Simulation summary

formula	space group	system	theory	remark	result
Cd$_5$ZnTe$_6$	P31m, no. 157	(10$\bar{1}$0)-oriented surface, 13.6 Å thick film	hybrid DFT (HSE06)	-	theoretical minimum direct energy gap 2.175 eV
TlGeF$_2$Br	P2$_1$/m, no. 11	free-standing 2D crystal, number of layers: 1	TM	doubtful: it includes the strain energy of another functional's geometry	E$_f$ -1.57 eV/atom
MgRuAs	Pnma, no. 62	As$_{\mathrm{i}}$ (q = 0) center, supercell size: 24 atoms, reference: pure elements	r2SCAN+D3(BJ)-ATM	-	formation enthalpy 3.01 eV
wurtzite GaP	-	Se$_{\mathrm{Ga}}$ center, 6.25% Se doping	DFT (r2SCAN)	-	length of lattice vector a 3.864 Å; c-axis lattice parameter 6.376 Å; average distance from the impurity site to the 4 nearest atoms 2.603 Å; volume change per atom 1.831 %
NiO2	P63mc	sheet, 1 layer	HSEsol	-	theoretical minimum direct energy gap 3.211 eV
YSc$_5$S$_6$	C2/m, no. 12	(010)-oriented surface, 11.0 Å thick film	hybrid DFT (HSE06)	-	theoretical bandgap 0.00 eV
Ti$_3$PdAl$_2$	Cmmm, no. 65	In$_{\mathrm{Pd}}$ center, 1/6 substitution	DFT (r2SCAN)	-	density of states within about 0.4 eV of the Fermi energy 0.928 states/eV per atom
Al$_2$GeSe	I$\bar{4}$2d, no. 122	-	hybrid DFT (HSE06)	-	theoretical maximum gap around the Fermi energy 1.829 eV; theoretical gap between the highest occupied and lowest unoccupied levels 1.829 eV
Hf2Zn3	-	(001) film, about 8 Å thick, with Hg for the outermost Zn	DFT (r2SCAN)	-	work function φ 4.72 eV
Pb$_5$SnTe$_6$	P2/m, no. 10	Pb$_{\mathrm{Te}}$ (q = 0) center (site 4 of 4), supercell size: 24 atoms, reference: pure elements	SCAN	doubtful: it includes the strain energy of another functional's geometry	formation enthalpy 1.97 eV
BaSn$_2$O$_3$	Pnna, no. 52	Sn$_{\mathrm{i}}$ (q = 0) center, supercell size: 24 atoms	M06-SX	-	theoretical maximum gap around the Fermi energy 1.190 eV; theoretical gap between the highest occupied and lowest unoccupied levels 1.190 eV
LaYAgAl	F$\bar{4}$3m, no. 216	-	r2SCAN+rVV10	-	theoretical bandgap 0.00 eV
Ag$_2$Cu$_7$	Immm, no. 71	-	DFT (PBEsol)	without LO-TO splitting	highest Γ-point phonon frequency 252 1/cm
ordered Hf$_{0.2}$Zr$_{0.8}$C	C2/m, no. 12	Va$_{\mathrm{C}}$ (q = 0) center (site 1 of 3), supercell size: 30 atoms, reference: pure elements	MACE-MPA-0 (machine-learned potential)	-	formation enthalpy 0.85 eV
Sc$_2$Zr$_2$Ag	I4/mmm, no. 139	-	DFT (PBEsol)	-	density of states within about 0.4 eV of the Fermi energy 1.182 states/eV per atom
Ta2Nb4Si5	C2/c	neutral Nb vacancy (16-fold site), 44-atom cell, from the pure elements	MACE-MPA-0 (machine-learned potential)	-	formation enthalpy 2.89 eV